First-principles data

Q: What does PBEsol+SOC give for the intermetallic CoNi2Cu (11-20) surface (R-3m) (4.9 Å film)?
A: The work function φ is 4.52 eV.

Q: What does PET-OMAD-S (machine-learned potential) give for lithium copper silver chloride (LiCuAg2Cl4) (I-42m)?
A: The E_form is -0.76 eV/atom.

Task: estimate the LDA result for a (100) slab of rubidium iodate (RbIO3) (Pmn21) (12.6 Å film) (remark: doubtful: it includes the strain energy of another functional's geometry).
Answer: surface formation energy 0.32 J m⁻²

Task: estimate the rev-vdW-DF2 result for zirconium telluride (Zr5Te6) (P-3m1) (remark: doubtful: it includes the strain energy of another functional's geometry).
Answer: E_form -0.89 eV/atom

Q: What does PBEsol give for a Sb dopant on an Al site in manganese aluminum (MnAl) (Pm-3m) (1 in 16)?
A: The DOS within ~0.4 eV of EF is 1.005 states/eV per atom, the spin polarisation near the Fermi level is -76.48 %, the net magnetic moment of the simulation cell (spin only) is 27.24 μ_B and the maximum spin magnetic moment on a single atom is 1.833 μ_B.

Q: What does r2SCAN give for an Au dopant on a Zn site in antiperovskite Fe3ZnC (1 in 8)?
A: The substitution energy E_sub is 0.03 eV.

Q: What does PBEsol give for a (100) slab of cobalt zirconium germanide (Co2ZrGe2) (I4/mmm) (3.8 Å film)?
A: The surface formation energy is 2.04 J m⁻².

Q: What does LDA give for Ga4B4P5TeSb2 (P1) (close pair) (remark: doubtful: it includes the strain energy of another functional's geometry)?
A: The pair interaction energy (negative = attractive) is 0.232 eV.